{"formula": "InTeI", "sg": "P21/c", "case": "sheet, 2 layers", "xc": "PBE+D3(BJ)", "direction-averaged hole mass m_h (harmonic mean) [m0]": 0.551}
{"formula": "CsPbBrCl2 perovskite", "sg": "#123", "xc": "r²SCAN", "direction-averaged hole mass m_h (harmonic mean) [m0]": 0.201}
{"formula": "ordered In0.75Ga0.25Se", "sg": "#6", "case": "2D form, 2-layer stack", "xc": "PBE+D3(BJ)", "direction-averaged hole mass m_h (harmonic mean) [m0]": 2.059}
{"formula": "Ag3NbO4", "sg": "C2/c", "xc": "PW91", "remark": "doubtful", "direction-averaged hole mass m_h (harmonic mean) [m0]": 1.512}
{"formula": "In3Ga3Se2Te4", "sg": "#8", "xc": "r²SCAN+D3(BJ)", "direction-averaged hole mass m_h (harmonic mean) [m0]": 0.410}
{"formula": "Zn2PI", "sg": "#160", "case": "2D form, 1 layer thick", "xc": "PBE+D3(BJ)", "direction-averaged hole mass m_h (harmonic mean) [m0]": 0.182}
{"formula": "ordered Cd0.6Hg0.2Zn0.2Te", "sg": "#8", "xc": "r²SCAN", "direction-averaged hole mass m_h (harmonic mean) [m0]": 0.177}
{"formula": "CuI", "sg": "P3m1", "case": "sheet, 3 layers", "xc": "PBE+D3(BJ)+SOC", "direction-averaged hole mass m_h (harmonic mean) [m0]": 0.400}
{"formula": "ordered NaTa0.5Nb0.5O3", "sg": "#146", "xc": "GGA-PBE", "remark": "doubtful", "direction-averaged hole mass m_h (harmonic mean) [m0]": 3.364}
{"formula": "B4N3P", "sg": "#8", "xc": "GGA-PBEsol", "direction-averaged hole mass m_h (harmonic mean) [m0]": 0.317}
{"formula": "Ag3CuI4", "sg": "#215", "xc": "GGA-PBEsol", "direction-averaged hole mass m_h (harmonic mean) [m0]": 0.383, "highest phonon frequency at q = 0 for the cell used in the calculation [cm-1]": 139.4}
{"formula": "InGaBN3", "sg": "#176", "xc": "LDA", "direction-averaged hole mass m_h (harmonic mean) [m0]": 1.367}